r2SCAN predicts that Ba$_2$Cu$_2$RhF$_{12}$ (space group P$\bar{1}$, No. 2) has a stiffness coefficient c$_{44}$ of 30.7 GPa, a stiffness coefficient c$_{55}$ of 34.8 GPa, a stiffness coefficient c$_{66}$ of 24.5 GPa, a stiffness coefficient c$_{14}$ of -1.4 GPa, a stiffness coefficient c$_{15}$ of 8.7 GPa and a stiffness coefficient c$_{16}$ of 2.2 GPa. r2SCAN gives Hf$_3$Zr$_3$IrSb$_2$ (space group P$\bar{6}$2m, No. 189) a stiffness coefficient c$_{11}$ of 223 GPa, a stiffness coefficient c$_{12}$ of 96.1 GPa, a stiffness coefficient c$_{13}$ of 87.2 GPa, a stiffness coefficient c$_{33}$ of 196 GPa and a stiffness coefficient c$_{44}$ of 89.7 GPa. r2SCAN predicts that Ti$_2$VGa$_3$ (space group Immm, No. 71) has a stiffness coefficient c$_{11}$ of 189 GPa, a stiffness coefficient c$_{12}$ of 108 GPa, a stiffness coefficient c$_{13}$ of 51.8 GPa, a stiffness coefficient c$_{22}$ of 198 GPa, a stiffness coefficient c$_{23}$ of 59.0 GPa and a stiffness coefficient c$_{33}$ of 256 GPa. r²SCAN+rVV10 gives La$_5$Au$_2$N$_2$ (space group Ima2, No. 46) a stiffness coefficient c$_{44}$ of 20.2 GPa, a stiffness coefficient c$_{55}$ of 18.8 GPa and a stiffness coefficient c$_{66}$ of 27.0 GPa. r2SCAN gives Ca$_2$AgSi$_2$ (space group C2/m, No. 12) a stiffness coefficient c$_{46}$ of 8.1 GPa. r²SCAN+rVV10 predicts that Y$_6$AlTe$_5$ (space group C2/m, No. 12) has a stiffness coefficient c$_{44}$ of 51.5 GPa, a stiffness coefficient c$_{55}$ of 51.5 GPa, a stiffness coefficient c$_{66}$ of 36.6 GPa, a stiffness coefficient c$_{15}$ of -19.3 GPa, a stiffness coefficient c$_{25}$ of 19.6 GPa and a stiffness coefficient c$_{35}$ of 0.7 GPa. r²SCAN+rVV10 predicts that C$_{12}$H$_{16}$F$_4$O$_4$ (space group P$\bar{1}$, No. 2) has a stiffness coefficient c$_{24}$ of 1.2 GPa, a stiffness coefficient c$_{25}$ of -0.1 GPa, a stiffness coefficient c$_{26}$ of -3.4 GPa, a stiffness coefficient c$_{34}$ of 3.4 GPa, a stiffness coefficient c$_{35}$ of 5.0 GPa and a stiffness coefficient c$_{36}$ of 1.9 GPa. r2SCAN gives Sc$_3$Pt$_2$Zn (space group P$\bar{3}$m1, No. 164) a stiffness coefficient c$_{11}$ of 197 GPa, a stiffness coefficient c$_{12}$ of 95.7 GPa, a stiffness coefficient c$_{13}$ of 84.4 GPa, a stiffness coefficient c$_{33}$ of 199 GPa, a stiffness coefficient c$_{44}$ of 37.0 GPa and a stiffness coefficient c$_{14}$ of -11.5 GPa.